Calculated properties

According to r²SCAN+rVV10, the reaction Si-O + H2O → Si-OH + H-O of one molecule with one Si-O bond in a-SiO_x with x = 1.5 (simulation cell: Si₄₄O₆₆) (local environment of one typical 1.63 Å bond before the molecule approaches: 4 O around the attacked Si, 2 Si around the departing O, with a 156° bond angle at the latter) (remark: the glass is a bond-switching model) has a Bader charge of the attacked Si of 3.27 e and a Bader charge of the leaving O of -1.64 e.

At the r²SCAN+rVV10 level, w-Al₀.₆₇Sc₀.₃₃N with 8.33% P on the anion sublattice (stress-free, single Al₃₂Sc₁₆P₄N₄₄ special quasirandom structure, collective polarization reversal through the hexagonal-BN-like intermediate) shows a volume per cation site (at the transition state) of 23.14 Å³, a c/a ratio (at the transition state) of 1.274 and a calculated band gap (at the transition state) of 1.3 eV.

At the PBE0-D3(BJ) level, the gas-phase reaction NbI2 → NbI + I shows a Nb-I distance to the leaving ligand in the reactant of 2.644 Å, a total Wiberg-Mayer bond order to the leaving ligand of 1.04, a relaxed force constant of the bond that breaks of 162 N/m, a Bader charge on the leaving ligand in the reactant of -0.54 e and an electronic dissociation energy to unrelaxed fragments of 368 kJ/mol.

At the HSE06 on r²SCAN geometries level, InGaZnO4 (R3m) with H on 2.78% of the O sites (1.4×10²¹ cm⁻³) (crystal with Ga and Zn in separate layers, periodic array of neutral dopants, site beside 1 Ga and 3 Zn, at the undoped r2SCAN lattice, site symmetry m, no spin-orbit coupling) (remark: this method missed its lab check) shows a Fermi level above the valence band edge of 4.297 eV, a rise of the absorption edge of 1.315 eV, an optical effective mass of the electrons of 0.492 m_e and a unscreened plasma energy of 1.95 eV.

At the LAK on r²SCAN geometries level, an In atom (bonded to 5 O; 3.97 Å from the defect) at an O vacancy (charge +2; the missing O was bonded to 2 In and 1 Ga; nearest metals In at 2.1 Å, In at 2.5 Å, Ga at 2.6 Å, Ga at 3.2 Å and Zn at 3.6 Å) in a-InGaZnO₄ (low density, 5.53 g/cc) (remark: such values missed their lab check, which had only other elements; a learned potential made the glass; includes a lasting rearrangement of the glass; the sign means little, as η is near 1) shows a quadrupole coupling C_Q of ¹¹⁵In of 244 MHz.

At the r²SCAN+rVV10 level, the reaction O-Ta(NMe2)4* + H → O-Ta(NMe2)3* + HNMe2 (ligand's removal by a hydrogen atom; following O-H* + Ta(NMe2)5 → O-Ta(NMe2)4* + HNMe2; the grafted Ta is bonded to one O of the surface) on α-cristobalite SiO₂(101) with single silanols (one OH per surface Si) at 4.9 per nm² (in-plane supercell area 1.63 nm²) (remark: other bonds change too) shows a zero-point correction to the reaction energy (from the separated reactants to the separated products) of 0.28 eV.

At the LC-ωPBE-D3(BJ)/SMD//B3LYP-D4 level, aqueous-phase HBr attack cleaving the Ti–N linkage of the Ti(OH)₃-NHTi(OH)₃ cluster representing an oxidized titanium nitride surface (3 additional explicit water molecules, 1 M preassociated etchant, incoming ligand binds to the metal first) (remark: this method missed its lab check; the change with temperature is unreliable; the metal has fewer neighbors than in many solids, so may react far more easily than its film; the metal may hold too few waters; ωB97M-V's barriers on metals are below measured ones; forms with a further bridge, which can be much lower, were left out) shows a log10 of the Eyring rate per bond in s⁻¹ (80 °C, 1 mol/L of preassociated etchant) of 7.6.

According to GGA-PBEsol, the Σ31 (7-32)[11-2] symmetric tilt grain boundary in bcc W (remark: not checked against measurements) has a work of separation of 5.43 J/m².